crystal & symmetry & functional & remark & result \\
\hline
C6H4BrCu2N5 & Cc & r2SCAN+rVV10 & - & C11 202 GPa; C12 22.0 GPa; C13 23.3 GPa; C22 24.2 GPa; C23 11.8 GPa; C33 83.9 GPa \\
zinc hexafluorozirconate (ZnZrF6) & R-3 & HSE06 & - & calculated minimum direct band gap 8.66 eV; calculated Eg^SOC 8.49 eV \\
NH4AlF4 & P42/mbc & r2SCAN+rVV10 & - & modulus of rigidity (G) 37.3 GPa; modulus of elasticity 92.9 GPa; Poisson coefficient 0.25; density 2.53 g cm⁻³; bulk modulus 60.8 GPa; universal anisotropic index 1.1 \\
Na3Cu2SbO6 & C2/m & r2SCAN+U & - & distance to the convex hull 0.0 meV/atom; density 5.11 g cm⁻³; formation energy with SOC -1.542 eV atom⁻¹ \\
Ni9In2Sb & P4/mmm & r2SCAN & - & logarithmic volume derivative of the magnetic moment 2.62; bulk modulus 178 GPa \\
Ti6InGe & Amm2 & r2SCAN & - & n(Ti 3d) per atom summed over filled states 2.9; titanium 3d band centre (filled states only, Fermi level at zero) -1.23 eV; n(In 5s) per atom summed over filled states 1.2; indium 5s band centre (filled states only, Fermi level at zero) -6.50 eV; n(In 5p) per atom summed over filled states 2.8; indium 5p band centre (filled states only, Fermi level at zero) -2.48 eV \\
LaAlSi2 & P-3m1 & r2SCAN & metallic, and in good metals electrons carry most of the heat & electronic thermal conductivity from the Wiedemann–Franz law at room temperature 25 W m⁻¹ K⁻¹; B/G 1.91; longitudinal speed of sound 5.61 km/s; shear wave velocity 3.12 km/s; vm 3.47 km/s; θD 370 K; minimum phonon thermal conductivity 0.85 W m⁻¹ K⁻¹ \\
Ti3Nb2B6 & Cmmm & r2SCAN & metallic, and in good metals electrons carry most of the heat & B/G 1.17; longitudinal speed of sound 9.60 km/s; shear wave velocity 6.07 km/s; vm 6.68 km/s; θD 913 K; minimum phonon thermal conductivity 2.6 W m⁻¹ K⁻¹ \\
FrCeZnSe3 & Cmcm & r2SCAN+rVV10 & - & Vzz(Fr) 11.1 ×10²¹ V/m²; ηQ(Fr) 0.73; Vzz(Zn) -4.41 ×10²¹ V/m²; ηQ(Zn) 0.10; Zn quadrupolar coupling constant CQ (absolute value) 13.0 MHz; highest-frequency Zn NQR line 3.89 MHz \\
C20H18F4N2NiO6 & P-1 & r2SCAN+rVV10 & - & linear pressure coefficient of Eg -53.2 meV/GPa; calculated band gap volume deformation potential 0.67 eV; calculated change in the smallest direct energy gap per unit volumetric strain 0.54 eV; bulk modulus 12.6 GPa \\
Mg2Ir3PdSi4 & P-4m2 & r2SCAN & - & Pd 4d partial density of states at the Fermi level per eV per Pd atom 0.14; Ir 5d partial density of states at the Fermi level per eV per Ir atom 0.38; Si 3p partial density of states at the Fermi level per eV per Si atom 0.35 \\
MnFe2Ir & P4/mmm & r2SCAN & - & magnetization 0.42 T; degree of spin polarisation at the Fermi energy -66 % \\
Sr4CoRuO8 & Cmmm & r2SCAN+U & - & enthalpy of formation -2.4 eV atom⁻¹ \\
MnIn2HfO6 & R3 & r2SCAN+U & - & distance to the convex hull 57 meV/atom; density 7.43 g cm⁻³; formation energy with SOC -2.478 eV atom⁻¹ \\
Gd2Be2GeSi & P-6m2 & r2SCAN & - & imaginary part of the interband dielectric function at 3 eV 12; imaginary part of the interband dielectric function at 5 eV 9.1 \\
AlAs3O9 & Cc & r2SCAN & - & calculated change in the smallest direct energy gap per unit volumetric strain -1.57 eV; bulk modulus 58.7 GPa \\